LiAlCo4Se8 (space group F-43m) | SevenNet-l3i5 (machine-learned potential) | E_form: -0.4 eV/atom
TaNb3P4 (space group Pmm2) | MACE-MPA-0+D3(BJ) (machine-learned potential) | K_0: 264 GPa
ZnIn2PbO6 (space group P-6m2) | r²SCAN | E_form: -1.4 eV/atom
Ga3PAs2 (space group Imm2), +1.12% shear strain between [010] and [100] | PBEsol | mean nearest-neighbour (NN) spacing: 2.388 Å | minimum first-shell distance around As: 2.439 Å | largest As–ligand distance in the first coordination shell: 2.450 Å
Hf3ZrS8 (space group C2/m), +1.5% biaxial strain in the (100) plane | PET-OMat-S+D3(BJ) (machine-learned potential) | strain energy per atom: 4.821 meV atom⁻¹ | mean in-plane normal stress in the tension-positive convention: 2.376 GPa
Sr2ZrHfO6 (space group P4/mmm), at 8 GPa | r²SCAN | average volume per atom: 13 Å3/atom
HfNbNO3 (space group P21), -1.5% biaxial strain in the (001) plane | PBEsol | reciprocal of the direction-averaged inverse hole effective mass: 1.553 m_0 | strain energy per atom: 7.646 meV atom⁻¹ | mean in-plane normal stress in the tension-positive convention: -7.269 GPa
LaLi (space group Pm-3m) | LDA | E_form: 0.2 eV/atom
NiZnGa4 (space group C2/m) | LAK | DOS within ~0.2 eV of E_F: 0.292 states/eV per atom
CoCuAl2 (space group P4/mmm) | PBE | calculated bandgap: 0.0 eV
Na3Li3Cl4I2 (space group P2/m), -1.5% biaxial strain in the (100) plane | PBEsol | electron effective mass m*: 0.40 m_0
AuAg2In (space group P-6m2) | MACE-MPA-0 (machine-learned potential) | frequency of the lowest Γ-point optical mode (negative values denote imaginary frequencies): 43.88 cm^-1